[LAK] monoclinic ordered Hf0.5Ti0.5Si (C2) (remark: doubtful: it includes the strain energy of another functional's geometry): energy of mixing from TiSi and HfSi in the Cmcm structure = 23.80 meV/atom
[r²SCAN] orthorhombic Ti-Mo-Ga compound Ti3MoGa2 (Cmmm), (100) surface plane, 6.4 Å film: surface energy = 2.3 J/m²
[r²SCAN] rhombohedral ordered SnGe0.5Si1.5N4 (R3m), cerium substituting for tin (4-fold site), 1 in 4: lattice constant a = 5.832 Å, lattice constant c = 14.86 Å, mean distance from the doped site to its 4 nearest neighbours = 2.140 Å, change in volume per atom = 2.868 %
[PET-OMAD-S (machine-learned potential)] triclinic Ag2CdSiSeTe3 (P1): bulk modulus = 46 GPa
[HSE] orthorhombic titanium ruthenium antimonide (Ti5Ru6Sb) (Immm), neutral ruthenium vacancy (next to 6 Ru, 1 Sb and 7 Ti), 24-atom cell (remark: doubtful: the average over energy may be far from the value at the Fermi level itself, and can even change the other way): density of states within about 0.4 eV of the Fermi level = 0.084 states/eV per atom
[GGA-PBEsol] CaPtGe (P213): lattice constant a = 6.432 Å
[LDA] trigonal AlPSiS (P3m1), freestanding sheet, 2 layers: mean electron mass = 0.73 electron masses
[HSE] tetragonal Y-Mn-Ga compound YMn2Ga4 (I4/mmm), (101) surface plane, 4.0 Å film: calculated band gap = 0.0 eV
[PBEsol+DMFT] cubic iron sulfide (Fe9S8) (Fm-3m): calculated band gap = 0.0 eV
[GGA-PBEsol] monoclinic manganese palladium platinum telluride (Mn2PdPtTe8) (C2/m): net moment = 0.4 μB per atom
[r2SCAN+SOC] cubic scandium iridium germanide (Sc4Ir7Ge6) (Im-3m), zinc substituting for germanium, 1 in 12: density of states within about 0.4 eV of the Fermi level = 0.414 states/eV per atom
[r²SCAN] monoclinic HgSn3SbAs (P2_1/m): volume = 27 Å³ per atom
[PET-OMat-S (machine-learned potential)] monoclinic strontium scandium silver telluride (SrScAgTe3) (P2_1/m): energy of formation = -1.1 eV per atom
[DD-RSH-CAM] Zr2Sn2S3Se5 (P3m1), neutral Sn-on-Se antisite (site 5 of 5), 36-atom cell (remark: doubtful: the moment doesn't fit the electron count, so bands are partly filled on this k-mesh): calculated widest gap near the Fermi level = 0.331 eV, calculated gap between filled and empty levels = 0.000 eV, net spin moment of the cell = 2.5 μB, largest spin moment on one atom = 0.554 μB
[r2SCAN+D3(BJ)] At2Br (C2), sheet, 1 layer: hole mass (harmonic mean over directions) = 1.278 m_e
[HISS] rhombohedral ordered In0.25Al0.75P (R3m), neutral indium-on-phosphorus antisite defect (site 1 of 4), 32-atom cell: calculated widest gap near the Fermi level = 0.292 eV, calculated gap between filled and empty levels = 0.000 eV